Calculated properties

At the r2SCAN meta-GGA level, tetragonal Fe2As (P4/nmm) shows a net magnetic moment of 0.00 μB per atom.
At the r2SCAN+U level, triclinic Li2Mn2OF6 (P-1) shows a net magnetic moment of 0.73 μB per atom.
According to r2SCAN+U+rVV10, monoclinic CuUI6 (C2) has a net magnetic moment of 0.00 μB per atom.
According to r2SCAN+U, monoclinic NaMn2CrCl8 (P2/m) has a net magnetic moment of 1.08 μB per atom.